Calculated properties

cubic lanthanum hexaboride (Pm3̄m) by r²SCAN => frequency of the highest optical mode at q = 0 neglecting LO–TO splitting 1256 cm^-1, frequency of the lowest-lying optical mode 191 cm^-1, La vibrational wavenumber (in phase with its own images) 108 cm^-1; vs experiment: highest zone-centre phonon = 1258 cm⁻¹ (A1g, highest Raman-active mode, Raman scattering)
tetragonal DyRu₂P₂ (dysprosium ruthenium phosphide) (I4/mmm) by r²SCAN => frequency of the highest optical mode at q = 0 neglecting LO–TO splitting 420 cm^-1, frequency of the lowest-lying optical mode 102 cm^-1, root-mean-square vibrational frequency 245 cm^-1
NaReO4 (I41/a) by r²SCAN => frequency of the highest optical mode at q = 0 neglecting LO–TO splitting 991 cm^-1, wavenumber of the most intense Raman band in the 700–1400 cm⁻¹ region 985 cm^-1, Raman scattering efficiency of the strongest peak in the 700–1400 cm⁻¹ range 292.0 10⁻⁹ per cm and steradian, total Raman efficiency S_tot in the 700–1400 cm⁻¹ window without LO lines 368.5 10⁻⁹ per cm and steradian, peak area of the strongest Raman mode in the 700–1400 cm⁻¹ region normalized to the area of the entire spectrum 37 %
Ti3RhH (P42/mmc) by r²SCAN+rVV10 => frequency of the highest optical mode at q = 0 neglecting LO–TO splitting 1541 cm^-1, frequency of the lowest-lying optical mode 132 cm^-1, H vibrational wavenumber (in phase with its own images) 1341 cm^-1